Calculated properties

Task: estimate the PBEsol result for K2NaInBr4 in P2/m, no. 10.
Answer: Debye temperature derived from elastic moduli 159.7 K

Q: What does PBEsol give for LaSrMgIn in F-43m, no. 216?
A: The Debye temperature derived from elastic moduli is 219.5 K.

Q: What does PBEsol give for Ta2TiGeSi5 in C2?
A: The Debye temperature derived from elastic moduli is 566.1 K.

Q: What does PET-MAD-S 1.6 (machine-learned potential) give for RuPt3Cu2Al6 in I4mm, no. 107?
A: The Debye temperature derived from elastic moduli is 339.0 K.

Task: estimate the PBEsol result for LiZr3 in Cmcm, no. 63.
Answer: Debye temperature derived from elastic moduli 247.1 K

Task: estimate the PBEsol result for ordered Ta0.5Nb0.5Pd5 in C2/m, no. 12.
Answer: Debye temperature derived from elastic moduli 362.4 K

Task: estimate the SevenNet-0 (machine-learned potential) result for Zr4VWN6 in C2/m, no. 12 (remark: not the ground state).
Answer: Debye temperature derived from elastic moduli 349.5 K

Task: estimate the HSE06 result for Nb2RuCu in P4/mmm, no. 123.
Answer: Debye temperature derived from elastic moduli 346.4 K